crystal, symmetry, method, bulk modulus [GPa]
Mn11NiP23N, P1, r²SCAN, 106
Sr6WO6F6, R-3, r2SCAN+rVV10, 91
Co11Ga, P-3m1, r²SCAN, 199
Mg3Ni(O2)4, R-3, r2SCAN+U, 152
Gd2BeB2O7, P-421m, r²SCAN, 191
Li-Ni-Ga compound Li2Ni2Ga3, C2/m, r²SCAN, 95
Sc7InGa2S12, P-1, r2SCAN+rVV10, 44
molybdenum gold nitride (Mo2AuN), R-3m, r²SCAN, 249
TiNbN2, R-3m, r²SCAN, 311
cadmium zinc oxide (CdZn3O4), Pmn21, r2SCAN+rVV10, 142
Mo3Ni20B6, C2/m, r²SCAN, 245
Ni8Cu3Ga4Sn2Ge2, Pm, r²SCAN, 146